With optPBE-vdW, we obtain for CaRhSi (P4/nmm) a ΔEf of -0.81 eV atom⁻¹. Calculations on Nb2Ru (I4/mmm) with MS2 (remark: doubtful: it includes the strain energy of another functional's geometry) yield a ΔEf of -0.21 eV atom⁻¹. With r2SCAN+SOC, we obtain for Sc2GeC (R3m) a ΔEf of -0.75 eV atom⁻¹. Calculations on NbMoGe2 (P3m1) with HSE06 yield a ΔEf of -0.18 eV atom⁻¹. Calculations on Ta2NbAsSb2 (Amm2) with LDA yield a ΔEf of -0.25 eV atom⁻¹. Calculations on Cu2HgTiSe2Te2 (Fmm2) with r2SCAN yield a ΔEf of -0.44 eV atom⁻¹. With r2SCAN, we obtain for KMgBiBr6 (P312) a ΔEf of -1.52 eV atom⁻¹. Calculations on K3NaCu2As2 (Pm) with PET-OMat-S (machine-learned potential) yield a ΔEf of -0.34 eV atom⁻¹. Calculations on Ag2ZnSnSe3S (Cm) with r2SCAN yield a ΔEf of -0.44 eV atom⁻¹. With PBEsol, we obtain for Sc3InBN5 (Imm2) a ΔEf of -0.83 eV atom⁻¹. With PBEsol, we obtain for La5In (P4/mmm) a ΔEf of -0.16 eV atom⁻¹. Calculations on CuYSn (P6_3mc) with PBEsol yield a ΔEf of -0.67 eV atom⁻¹. With OFR2, we obtain for Mo3Ni (Pm-3n) (remark: doubtful: it includes the strain energy of another functional's geometry) a ΔEf of 0.04 eV atom⁻¹. With HSE06, we obtain for TaVGe (Imma) a ΔEf of -0.37 eV atom⁻¹. Calculations on In2SnTe4S (P1) with r2SCAN (remark: doubtful: it relaxed to a cell whose proportions differ from the given one's by over 8%) yield a ΔEf of -0.32 eV atom⁻¹. With HSE06, we obtain for In4N2AsSb (Pmm2) a ΔEf of 0.20 eV atom⁻¹.